cubic LaAlO3 [Pm-3m] by r2SCAN meta-GGA -> ΔE_f -3.69 eV atom⁻¹ [lab value: LaAlO3 (perovskite, R-3c): formation enthalpy -1801.6 kJ/mol (298 K)]